Computed values

Calculations on an unsupported (001) nanosheet comprising 6 cationic layers of orthorhombic Pca21-ZrO2 (polar axis along c, 1×2 supercell (53 Å²) with 2 OH⁻ adsorbed on the positive surface and 2 H⁺ on the negative surface, 2 Lu substituting for Zr and 1 oxygen vacancy, dopants in the outermost cation layer of the positive polar surface) with LDA on r²SCAN+rVV10 geometries (remark: not checked against measurements) yield an E_sol, Lu from bixbyite Lu2O3, monoclinic ZrO2 given off of -0.015 eV per Lu.